{"compound": "CsGaCrF6", "space_group": "Imma", "method": "r²SCAN+U shifted to the HSE06 gap", "refractive index at long wavelengths": 1.49, "electronic permittivity": 2.21, "refractive index at 589 nm": 1.50, "birefringence at long wavelengths": 0.010, "birefringence at 589 nm": 0.007, "Abbe number": 43}
{"compound": "TlInAt2", "space_group": "R-3m", "method": "r²SCAN+rVV10 shifted to the HSE06 gap", "refractive index at long wavelengths": 2.82, "electronic permittivity": 7.98, "refractive index at 589 nm": 3.38, "birefringence at long wavelengths": 0.003, "birefringence at 589 nm": 0.005, "onset of direct absorption at 1 per μm [eV]": 1.56}